crystal & case & functional & remark & Mo Bader charge (ground state) [e] & final-state Bader charge of Mo, including the core-hole charge [e] \\
\hline
clean Mo(110) & surface Mo atom (bonded to 10 Mo, and to W and Cl of the adsorbate; 0.1 Å above the adsorbate-free surface's top heavy atom; one of 2 alike) beside reacted WOCl4 (split into Cl3OW (on Mo) and Cl (on Mo)), areal coverage of 0.89 per square nanometer & r²SCAN on r²SCAN+rVV10 geometries & other products may be lower & 0.18 & -0.29 \\